Computed values

Calculations on Ca5SrSb3At3 in Cm (P = 6 GPa) with r2SCAN meta-GGA yield a lowest ω_opt(Γ) (< 0 if imaginary) of 51.72 cm^-1, a relative permittivity εr (electronic contribution, averaged over directions) of 7.159 and a long-wavelength refractive index n∞ averaged over polarisation directions of 2.676.

With r2SCAN meta-GGA, we obtain for ScInGaN3 in P3m1 (at 3 GPa) a volumetric strain of -1.383 %.

Calculations on GaHgBr4 in P-1 (P = 6 GPa) with evGW0@PBEsol yield a calculated direct band gap of 3.946 eV.

With AM05, we obtain for PtNiCo4Fe2B4 in Amm2 a net magnetization of 0.74 Bohr magnetons per atom.

Calculations on YInW2O8 in P-3m1 with r2SCAN meta-GGA (remark: doubtful) yield a direction-averaged hole mass mh (harmonic mean) of 2.106 m₀.

Calculations on TaHf2Se4Te2 in P3m1 (+1% axial strain in the [1-100] direction) with r2SCAN+D3(BJ) yield an a of 3.758 angstrom, a cell parameter along the c axis of 19.24 angstrom, a density of 7.871 g cm⁻³, an avg. NN distance rNN of 2.688 angstrom, a minimum distance from Hf to its nearest neighbors of 2.639 angstrom and a longest Hf bond length in the first coordination shell of 2.871 angstrom.

With HSE06+D3(BJ), we obtain for HgNO2 in P21/c (remark: doubtful: it relaxed to a cell whose proportions differ from the given one's by over 8%) a calculated direct band gap of 3.532 eV.

With PET-OMat-S (machine-learned potential), we obtain for half-Heusler PdMgSb in F-43m a volume of 21.4 Å3/atom.

With AM05, we obtain for Hg2STe in R3m a volume of 29.4 Å3/atom.

Calculations on AgLiS in Pmn21 with vdW-DF-C09 yield a volume of 17.6 Å3/atom.

Calculations on Mo3N in P6322 (on the lattice of Ti3N) with DFT (PBEsol) (remark: without LO-TO splitting) yield a highest optical phonon frequency at Γ of 575 cm^-1.

Calculations on Y2Ba2O5 in C2/m (-1.5% axial strain in the [100] direction) with ωB97X yield a calculated band gap of 9.19 eV.

Calculations on VCsOBrCl3 in P1 with HSE06 hybrid DFT yield a calculated direct band gap of 2.318 eV.

With optB88-vdW, we obtain for PtIrLa in Imma a density of states N(E) averaged over approximately EF ± 0.2 eV of 0.684 states/eV per atom.

Calculations on FrTl2NbS4 in I-42m with r2SCANh yield a calculated direct band gap of 3.442 eV.

Calculations on CsRbOsO2F4 in Cm (+1.5% biaxial strain in the (001) plane) with SOGGA11 yield a volume of 24.9 Å3/atom.